Computed values

alpha-Al2O3 in R-3c, nitrogen–zinc defect pair (NO–ZnAl), charge -1, spin 1/2, about C1 symmetry, nucleus: Zn with 5 O at 1.94 to 2.19 Å and 1 N at 2.20 Å, part of the defect, 2.2 Å from the atom with the most spin by HSE06 hybrid DFT (remark: the isotropic part lacks core polarization) → principal ⁶⁷Zn hyperfine value (smallest in size) -2.57 MHz, principal ⁶⁷Zn hyperfine value (middle in size) -4.30 MHz, principal ⁶⁷Zn hyperfine value (largest in size) 13.1 MHz